r²SCAN predicts that litidionite (KNaCuSi₄O₁₀) has an average frequency weighted by the K partial VDOS of 123 1/cm, an average frequency weighted by the Na partial VDOS of 162 1/cm, an average frequency weighted by the Cu partial VDOS of 202 1/cm, an average frequency weighted by the Si partial VDOS of 599 1/cm and an average frequency weighted by the O partial VDOS of 511 1/cm.
r2SCAN+rVV10 predicts that BaCa₂Sb₂ (P-3m1) has an average frequency weighted by the Ba partial VDOS of 74 1/cm, an average frequency weighted by the Ca partial VDOS of 164 1/cm and an average frequency weighted by the Sb partial VDOS of 94 1/cm.
r²SCAN predicts that scheelite-type lead molybdate has an average frequency weighted by the Pb partial VDOS of 67 1/cm, an average frequency weighted by the Mo partial VDOS of 281 1/cm and an average frequency weighted by the O partial VDOS of 405 1/cm.
r²SCAN gives Cu4CrSe4 (I-42m) an average frequency weighted by the Cu partial VDOS of 125 1/cm, an average frequency weighted by the Cr partial VDOS of 206 1/cm and an average frequency weighted by the Se partial VDOS of 151 1/cm.